Q: What does PBEsol give for Ti5Ni3 (#123) (remark: without LO-TO splitting)?
A: The highest zone-center phonon frequency is 303 cm-1.

Task: estimate the HSE06 result for the (001) Ca2NbN3 surface (#15) (10.5 Å film).
Answer: mean distance to the nearest neighbour 2.050 Å, distance between the film's outermost nuclei 10.02 Å and shortest distance between two atoms 1.863 Å

Task: estimate the HSE06 result for the (111) Rb2ReCl6 surface (#225) (23.0 Å film) (remark: not the ground state).
Answer: largest spin moment on one atom 2.123 μB

Q: What does AM05 give for SiO2 (#5)?
A: The computed widest gap near the Fermi level is 5.904 eV and the computed gap between filled and empty levels is 5.904 eV.
In the lab, SiO2 (quartz, P3121) shows a band gap of 9.0 eV (approximate).